GGA-PBEsol run on RuSeTe [#31], neutral Ru-on-Se antisite, supercell size: 24 atoms finished: calculated gap between filled and empty levels = 0.097 eV
PET-MAD-S 1.6 (machine-learned potential) run on Pb2SnSe2Te [Imm2], (010) surface, 9.3 Å film finished: surface energy = 0.3 J/m²
PET-MAD-S 1.6+D3(BJ) (machine-learned potential) run on PtPdRb4C4 [#12] finished: bulk modulus = 40 GPa
r²SCAN+D3(BJ) run on TaHfTe4 [#164], Bi atom occupying a Hf lattice site, on 1 of 4 sublattice sites finished: density of states within about 0.4 eV of the Fermi level = 0.442 states/eV per atom
GGA-PBEsol run on (010)-oriented B3AlP2As2 surface [#8], 3.4 Å thick film finished: surface energy = 0.8 J/m²
HSE run on MgI2, Br substituting for I in a sheet, 1 in 24 finished: calculated widest gap near the Fermi level = 4.614 eV, calculated gap between filled and empty levels = 4.614 eV
GGA-PBE run on NiO, sheet finished: work function = 4.9 eV
r²SCAN run on fluorite-type CuAl2 [#225] finished: lattice constant a = 5.732 Å
GGA-PBEsol run on WNiO4 [#13] finished: shortest distance between two atoms = 1.812 Å
HSE06@PBE run on Lu2In3N5 [Immm] finished: calculated smallest direct gap = 1.208 eV
revPBE run on Rh3LaB2 [#191] finished: density of states within about 0.4 eV of the Fermi level = 0.456 states/eV per atom
SevenNet-0 (machine-learned potential) run on K2O [P-3], (0001) surface, 4.5 Å film finished: surface energy = -0.1 J/m²
LDA run on (11-20)-oriented AlYScN3 surface [#156], 7.9 Å thick film finished: mean distance to the nearest neighbour = 2.046 Å, distance between the film's outermost nuclei = 6.819 Å, shortest distance between two atoms = 1.857 Å
SevenNet-l3i5+D3(BJ) (machine-learned potential) run on PdHfSi [#62] finished: formation energy = -1.0 eV per atom
HSE06@PBE run on GaNaTe2 [#140] finished: calculated band gap = 0.7 eV
GGA-PBEsol run on AlGa2In2P5 [#8], Mg atom occupying an In lattice site (site 1 of 2), on 1 of 6 sublattice sites finished: lattice constant a = 6.830 Å, lattice constant b = 3.952 Å, lattice constant c = 16.52 Å, mean distance from the doped site to its 4 nearest neighbours = 2.467 Å, change in volume per atom = -0.622 %